YAuOS in Cmme, +1% biaxial strain in the (001) plane by HSE06 => longest distance from Y to its first shell of neighbours 2.258 Å, strain normal to the (001) plane -0.976 %
Y3GaO6 in Cmc21 by r2SCAN => longest distance from Y to its first shell of neighbours 2.557 Å